DFT results

| crystal | symmetry | case | functional | remark | result | lab value |
|---|---|---|---|---|---|---|
| PdSi₃Y₂ | P6/mmm | - | DFT-PBE | - | E_form -0.91 eV atom⁻¹ | - |
| O₈Pt₃Zn₂ | R3m | - | DFT (r2SCAN) | - | shear modulus G 47 GPa; elastic modulus (E) 119 GPa | - |
| double perovskite AlH₆K₂Na | - | - | DFT (r2SCAN) | - | V/N 13.0 Å3/atom | - |
| O₆Pb₂VZr | I4mm | - | r2SCAN+U | - | E_form -2.42 eV atom⁻¹ | - |
| strontium hexafluorogermanate | R3̄ | - | hybrid DFT (HSE06) | - | magnetic moment per atom 0.00 Bohr magnetons per atom | - |
| Ac₆CoGaIn | Immm | - | DFT (r2SCAN) | - | V/N 36.2 Å3/atom | - |
| Ta3Pt | Pm-3n | - | DFT (r2SCAN) | - | B_0 240 GPa | - |
| CdCuS₂Tl | I4̄m2 | - | DFT (r2SCAN) | - | ρ 6.60 g/cm³; cohesive energy of the solid 3.01 eV atom⁻¹ | - |
| CsLaTe2I | P-3m1 | - | r2SCAN+rVV10 | - | ρ 4.72 g/cm³; cohesive energy of the solid 3.73 eV atom⁻¹ | - |
| Co₅Pt | P4/mmm | - | DFT (r2SCAN) | - | magnetic moment per atom 1.69 Bohr magnetons per atom | - |
| BiNaO₆V₂ | P4mm | - | r2SCAN+rVV10 | - | B_0 73 GPa | - |
| BaN₂OW | P3₁ | - | DFT (r2SCAN) | - | E_form -1.56 eV atom⁻¹ | - |
| AgIIn₂S₃ | Cm | - | hybrid DFT (HSE06) | - | calculated energy band gap 1.74 eV | - |
| orthorhombic perovskite sodium nickel trifluoride | - | - | a study of an altermagnet's splitting in HSE06 (with r2SCAN+U's k-mesh correction) | from a coarse k-mesh | HSE06 mean altermagnetic band splitting 0.005 eV | - |
| molybdenum dioxydichloride | Pnma | - | DFT-PBE | - | V/N 24.4 Å3/atom | - |
| TcRhGeAs | P21/m | - | DFT (r2SCAN) | - | ρ 9.45 g/cm³; cohesive energy of the solid 4.97 eV atom⁻¹; density of states at the Fermi level 0.51 per eV per atom | - |
| CrN₅V₄ | Amm2 | - | DFT-PBE | - | B_0 338 GPa | - |
| Au₂Br₇Rb | P1̄ | - | hybrid DFT (HSE06) | - | calculated E_g (direct) 1.59 eV | - |
| PtSSn | R3 | - | r2SCAN+rVV10 | - | E_form -0.68 eV atom⁻¹ | - |
| sodium aurate | C2/m | - | DFT-PBE | - | ρ 7.37 g/cm³; decomposition energy (negative if stable) -114 meV per atom; cohesive energy of the solid 3.38 eV atom⁻¹ | - |
| Ba₂BiCoO₆ | I4/mmm | - | hybrid DFT (HSE06) | - | magnetic moment per atom 0.00 Bohr magnetons per atom | - |
| O₂₄Os₄Sr₁₁ | I4₁/a | - | r2SCAN+rVV10 | the magnetic order is undecided | max. atomic moment 0.82 μB; magnetization 0.04 T; ferromagnetic stabilization energy relative to the lowest competing magnetic order -5 meV per magnetic atom | - |
| hafnium dioxide | P6̄2m | - | DFT (r2SCAN) | - | ρ 11.92 g/cm³; decomposition energy (negative if stable) 151 meV per atom; cohesive energy of the solid 7.67 eV atom⁻¹ | HfO2 (phase not stated): density 10.01 g/cm³, cohesive energy 7.815 eV per atom (heats of formation) |
| diuranium trioxide | P4̄m2 | - | DFT (r2SCAN) | - | E_form -3.13 eV atom⁻¹ | - |
| B₂Co₃Hf | P6/mmm | - | DFT-PBE | - | shear modulus G 158 GPa; elastic modulus (E) 394 GPa | - |
| K2MnSnTe4 | I-42m | - | r2SCAN+rVV10 | - | E_form -0.79 eV atom⁻¹ | - |
| BiKRa | F4̄3m | - | r2SCAN+rVV10 | - | E_form -0.81 eV atom⁻¹ | - |
| HgHfO3 | R-3c | compare: mixture | PBE against the same mixture | - | energy above the competing phase assemblage with the Perdew-Burke-Ernzerhof functional 87 meV per atom | - |
| RbCd4Sb3 | Cmcm | - | r2SCAN+rVV10 | - | calculated energy band gap 0.00 eV | - |
| PtSiU | Cmcm | - | DFT (r2SCAN) | - | ρ 12.77 g/cm³; decomposition energy (negative if stable) -60 meV per atom; cohesive energy of the solid 6.19 eV atom⁻¹; density of states at the Fermi level 0.80 per eV per atom | - |
| SnTeZr | P4/nmm | - | hybrid DFT (HSE06) | - | calculated energy band gap 0.00 eV | - |
| lutetium molybdate | I4₁/a | - | DFT (r2SCAN) | - | magnetic moment per atom 0.00 Bohr magnetons per atom | - |